Simulation summary

H-terminated Si(100)-(2×1) (one H per dimer atom), C atom (in CH3O2; bonded to 2 H and 2 O) of reacted HCOOH (turned into CH3O2 (with H from the slab, on Si)), surface concentration Γ = 0.85 nm⁻²
functional: r2SCAN on r2SCAN+rVV10 geometries
remark: other products may be lower
ground-state partial charge on C from Bader analysis: 1.08 e
Bader atomic charge q(C) in the core-hole final state, hole charge counted: -0.06 e
change in adsorbate Bader electron population from the ground state to the core-hole state (overestimates electron transfer): 0.19

monoclinic HfZrO4 in #7, defect pair of N substituting for O and F substituting for O, chemically ordered alloy, most stable configuration at every charge state
functional: DD-r2SCAN
remark: the supercell may bias an open shell's anisotropy; not checked against measurements
minimum principal component of the elastic dipole tensor, charge state -1, Fermi level at the valence band maximum (positive for expansion): 1.4 eV
intermediate principal value of the force dipole tensor (elastic dipole, positive for dilation of the crystal) in the -1 charge state, E_F at the valence band top: 8.1 eV
largest principal value of the elastic dipole tensor in charge state -1 with the Fermi level at the VBM (positive for lattice expansion): 14.0 eV

CH2C(O)CHC(CH2)O adsorbed on the Ru(10-15) surface
functional: RPBE//rev-vdW-DF2
remark: the same calculation in rev-vdW-DF2 missed its lab check
ΔE_f (vs. CH4(g), H2O(g), H2(g)): 5.92 eV

reaction Cu(dmap)* → Cu(CH3N(CH3)CH2CH(CH2)O)* + H* on Al-terminated θ-CuAl2(001), dmap: 1-dimethylamino-2-propoxide
functional: RPBE//rev-vdW-DF2
activation energy (E_a) relative to the adsorbed reactant state: 1.71 eV

gas-phase dissociative ionization e⁻ + Ru(iPrCp) → Ru⁺ + iPrCp + 2 e⁻
functional: B2GP-PLYP-D3(BJ)//ωB97X-D3(BJ)
remark: not checked against measurements; an atom's spin-orbit lowering may be too small
thermodynamic energy threshold E_thr at 0 K: 10.62 eV

gaseous TaO(OH), name: hydroxooxotantalum
functional: ωB97X-D3(BJ)
ω_1 (harmonic, 6 modes in ascending order): 207 cm⁻¹
ω_2 (harmonic, 6 modes in ascending order): 450 cm⁻¹
ω_3 (harmonic, 6 modes in ascending order): 570 cm⁻¹
ω_4 (harmonic, 6 modes in ascending order): 736 cm⁻¹
ω_5 (harmonic, 6 modes in ascending order): 1043 cm⁻¹
ω_6 (harmonic, 6 modes in ascending order): 3932 cm⁻¹

bare RuAl(110) surface, surface Ru atom (bonded to 6 Al and 4 Ru, and to O of the adsorbate; level with the adsorbate-free surface's top heavy atom) beside intact adsorbed Ti(OMe)4, surface concentration Γ = 1.00 nm⁻²
functional: PBEsol ΔSCF on r2SCAN+rVV10 geometries
remark: its lab check passed, but had no case like this; its calibration, in a metal, may not carry over
Ru 3d5/2 core-level binding energy (CLBE, Fermi-level reference, aligned to one measured peak): 278.86 eV

a free-standing (101) film of 5 cation layers cut from rutile (P42/mnm) GeO2, bare
functional: r2SCAN+rVV10
remark: not checked against measurements; the k-mesh can miss a band edge
ionization energy averaged over both surfaces: 7.78 eV
mean electron affinity of the two faces: 5.62 eV
calculated band-gap energy (counting any surface states): 2.16 eV